## Mg2Zn3O5 in Imm2, +3.6% biaxial strain in the (010) plane
rigid-ion Morse (force field) results
energy relative to the unstrained structure: 20.66 meV atom⁻¹
mean biaxial stress (tension positive): 7.805 GPa

## monoclinic ordered Mg0.5Zn0.5Se in Cm, No. 8, -0.8% biaxial strain in the (100) plane
PET-MAD-S 1.6 (machine-learned potential) results
energy relative to the unstrained structure: 0.846 meV atom⁻¹
mean biaxial stress (tension positive): -0.706 GPa

## Cd6SeSTe4 in P3, -1.2% uniaxial strain along [1-100]
PET-OMAD-S (machine-learned potential) results
energy relative to the unstrained structure: 0.529 meV atom⁻¹
applied uniaxial stress (σ > 0 for tension): -0.461 GPa

## Zr4CN3 in R-3m, +1.5% biaxial strain in the (10-10) plane, other dimensions held
PET-OMAD-S (machine-learned potential) results
energy relative to the unstrained structure: 9.018 meV atom⁻¹
mean biaxial stress (tension positive): 7.802 GPa